EuLuSb (space group I4/mmm, no. 139) by r2SCAN meta-GGA → shear modulus 27.7 GPa, Young's modulus 70 GPa
BaLa2Se4 (space group I-42d, no. 122) by r2SCAN+rVV10 → shear modulus 32 GPa, Young's modulus 80 GPa